Simulation summary

formula & space group & functional & average nearest-neighbor distance around Lu (CN = 7) [Å] \\
\hline
lutetium orthoniobate & P21 & GGA-PBE & 2.254 \\